Calculated properties

| Crystal | Symmetry | Theory | Calculated band gap [eV] |
|---|---|---|---|
| rhombohedral Rb$_3$LuBr$_6$ | R$\bar{3}$ | HISS | 6.1 |